DFT results

Task: estimate the RPBE result for an ordered alloy formed by replacing 1 out of every 2 Al atoms with Y in AlN (aluminum nitride) (#186) (wurtzite, charge-neutral AlYN2 supercell, space group P3m1, Y occupying entire (0001) planes).
Answer: mean lattice constant a (of the host's cell) 3.509 Å and mean lattice constant c (of the host's cell) 5.534 Å

Task: estimate the PBEsol result for an ordered alloy with Zn on 1 of 16 Si sites in Si (Fd-3m) (neutral Si15Zn cell of symmetry F-43m).
Answer: mean lattice constant a (of the host's cell) 5.440 Å

Q: What does RPBE give for an ordered alloy formed by replacing 1 out of every 8 P atoms with S in InP (indium phosphide) (#216) (F-43m In8P7S simulation cell, zero net charge)?
A: The mean lattice constant a (of the host's cell) is 6.064 Å.

Task: estimate the r2SCAN result for an ordered alloy with Cd on 1 of 8 Ga sites in GaAs (F-43m) (neutral Ga7CdAs8 cell of symmetry F-43m).
Answer: mean lattice constant a (of the host's cell) 5.718 Å and volume change per Cd atom (from the pure host) 9.4 Å³